DFT results

compound  system  functional  remark  Δz above the uppermost heavy atom of the adsorbate-free surface [Å]
pristine AlN(10-10)  Hf atom (in C9H17HfN2; bonded to 2 N and 5 C, and to 2 N of the surface) of reacted HfCp(NMe2)3 (split into C9H17HfN2 (on Al and N) and C2H6N (on Al)), surface coverage 0.59 nm⁻²  r2SCAN+rVV10  other products may be lower  1.8